Q: What does r²SCAN+rVV10 give for Y3NiSn3 intermetallic in Imm2?
A: The net magnetic moment μ is 0.00 Bohr magnetons per atom.

Task: estimate the phonons alone in r²SCAN, at 300 K result for ErNiGa4 intermetallic in Cmcm.
Answer: electron mean free path λ at 300 K (r2SCAN, with any SOC correction) 7.9 nm and ρ_ph(300 K) 21.33 uOhm cm

Q: What does Boltzmann equation in r²SCAN+rVV10 give for Hg2ZnTe2S in Cmc21?
A: The fractional contribution of intermode tunnelling to κ_ph at T = 300 K from the phonon Boltzmann equation in r2SCAN is 14.86 %, the ratio of κ_L in the most conductive direction to that in the least conductive at 300 K (Boltzmann transport, r²SCAN) is 1.09, the minimum over directions of the lattice thermal conductivity κ_l at 300 K from r2SCAN Boltzmann transport is 0.56 W/(m·K), the r2SCAN BTE mode-averaged phonon linewidth normalized by frequency at 300 K is 6.04 % and the lattice thermal conductivity (κ_xx + κ_yy + κ_zz)/3 at 300 K (r2SCAN, BTE) is 0.59 W/(m·K).

Q: What does r2SCAN meta-GGA give for Fe2MoAl in Fm-3m?
A: The formation enthalpy is -0.11 eV per atom.

Task: estimate the r2SCAN meta-GGA result for ZnInGeAs3(011) surface in C222.
Answer: specific surface energy 0.62 J m-2

Q: What does r²SCAN+U give for the lanthanum copper oxide La3CuO6 in P2/m?
A: The formation enthalpy is -3.03 eV per atom.

Q: What does DFT (PBEsol) give for the (221) surface of OsAl in Pm-3m?
A: The work function Φ is 4.89 eV.

Q: What does r2SCAN meta-GGA give for the yttrium hafnium nitride YHf2N3 in P-3m1?
A: The mass density is 10.88 g/cm3, the energy relative to competing phases is 17 meV per atom, the cohesive energy of the solid is 7.18 eV per atom and the total density of states (TDOS) at E_F is 0.25 per eV per atom.